Computed values

* Sr3CaO4 (space group Cmmm): Boltzmann equation in r2SCAN+rVV10 coherence fraction κ$_C$/(κ$_P$ + κ$_C$) at 300 K from r2SCAN BTE calculations 3.65 %, max-to-min anisotropy ratio of the phonon thermal conductivity at 300 K from r²SCAN BTE calculations 1.16, smallest eigenvalue of the κ$_L$ tensor at 300 K (r2SCAN-BTE) 7.38 W m-1 K-1, average frequency-normalised phonon broadening at 300 K from r2SCAN including dispersion interactions 2.9 %, isotropically averaged lattice contribution to the thermal conductivity at 300 K (vdW-corrected r2SCAN) 8.07 W m-1 K-1
* ErAgO$_2$ (erbium silver oxide) (space group R-3m): Boltzmann equation in r2SCAN coherence fraction κ$_C$/(κ$_P$ + κ$_C$) at 300 K from r2SCAN BTE calculations 0.76 %, max-to-min anisotropy ratio of the phonon thermal conductivity at 300 K from r²SCAN BTE calculations 1.17, smallest eigenvalue of the κ$_L$ tensor at 300 K (r2SCAN-BTE) 12.16 W m-1 K-1, mean phonon Γ/ω at 300 K (r2SCAN BTE) 2.16 %, mean phonon thermal conductivity at 300 K calculated with the r2SCAN functional 12.8 W m-1 K-1